atomic H adsorbed on Al-terminated θ-CuAl2(001) precovered with 2.2 dmap per nm², 1.83 nm² cell, dmap: 1-dimethylamino-2-propoxide
functional: rev-vdW-DF2
remark: the surface itself rearranges
d_min(H–Al), adsorbate H to surface Al: 1.64 angstrom